First-principles data

1. trigonal C₂LaNY₂ (P3̄m1, trigonal), +1% biaxial strain in the (0001) plane: r²SCAN lowest optical phonon at the zone centre (negative if imaginary) 101.3 cm⁻¹